Calculated properties

- AlRu (Pm-3m), P_{i}, in equilibrium with P2 at 1 bar, compound phases excluded: RPBE on rescaled r²SCAN geometries (remark: not checked against measurements) log₁₀ solubility of P (P/host atomic ratio) at 100 °C -32.7, log₁₀ solubility of P (P/host atomic ratio) at 400 °C -20.3, log₁₀ solubility of P (P/host atomic ratio) at 800 °C -14.6
- Cu (Fm-3m), P_{i}, p(PH3) = p(H2) = 1 bar, assuming no compound formation: PBEsol on rescaled r²SCAN geometries (remark: not checked against measurements) log₁₀ solubility of P (P/host atomic ratio) at 100 °C -29.0, log₁₀ solubility of P (P/host atomic ratio) at 400 °C -15.3, log₁₀ solubility of P (P/host atomic ratio) at 800 °C -8.8
- AlTi (P4/mmm), P_{i}, in equilibrium with P2 at 1 bar, compound phases excluded: r²SCAN+rVV10 on rescaled r²SCAN geometries (remark: not checked against measurements; run without spin, though r2SCAN would give the crystal moments) log₁₀ solubility of P (P/host atomic ratio) at 100 °C -3.4, log₁₀ solubility of P (P/host atomic ratio) at 400 °C -4.3, log₁₀ solubility of P (P/host atomic ratio) at 800 °C -4.6
- Al3Sc (Pm-3m), interstitial P, under 1 bar each of PH3 and H2, if no compound forms: r²SCAN+rVV10 on rescaled r²SCAN geometries (remark: not checked against measurements) log₁₀ solubility of P (P/host atomic ratio) at 100 °C -21.4, log₁₀ solubility of P (P/host atomic ratio) at 400 °C -11.4, log₁₀ solubility of P (P/host atomic ratio) at 800 °C -6.6
- AlIr (Pm-3m), P_{i}, in equilibrium with P2 at 1 bar, compound phases excluded: PBEsol on rescaled r²SCAN geometries (remark: not checked against measurements; the real crystal is probably full of vacancies, unlike this ideal one; the small cell strains the interstitial, raising its energy) log₁₀ solubility of P (P/host atomic ratio) at 100 °C -75.9, log₁₀ solubility of P (P/host atomic ratio) at 400 °C -44.0, log₁₀ solubility of P (P/host atomic ratio) at 800 °C -29.1
- Ir (Fm-3m), interstitial P, under 1 bar of P2, if no compound forms: DFT-r2SCAN (remark: not checked against measurements; the small cell strains the interstitial, raising its energy) log₁₀ solubility of P (P/host atomic ratio) at 100 °C -37.2, log₁₀ solubility of P (P/host atomic ratio) at 400 °C -23.0, log₁₀ solubility of P (P/host atomic ratio) at 800 °C -16.3
- Mo (Im-3m), P_{i}, in equilibrium with P2 at 1 bar, compound phases excluded: RPBE on rescaled r²SCAN geometries (remark: not checked against measurements) log₁₀ solubility of P (P/host atomic ratio) at 100 °C -45.7, log₁₀ solubility of P (P/host atomic ratio) at 400 °C -27.4, log₁₀ solubility of P (P/host atomic ratio) at 800 °C -18.9
- W (Im-3m), P_{i}, in equilibrium with P2 at 1 bar, compound phases excluded: PBEsol on rescaled r²SCAN geometries (remark: not checked against measurements) log₁₀ solubility of P (P/host atomic ratio) at 100 °C -65.1, log₁₀ solubility of P (P/host atomic ratio) at 400 °C -38.2, log₁₀ solubility of P (P/host atomic ratio) at 800 °C -25.6